Calculated properties

Calculations on AlH adsorbed on Ni(111) with rev-vdW-DF2 (remark: this method missed its lab check) yield an energy of formation from Al(s) and H₂(g) of -1.05 eV.